DFT results

formula	symmetry	case	method	H–O bond length at the defect [angstrom]	H···O distance from the defect H atom to the nearest acceptor it points toward [angstrom]
α-quartz GeO2	P3121	Hf on Ge's site next to interstitial H, charge +1, C1 symmetry	HSE06 at r2SCAN's lattice	1.005	1.635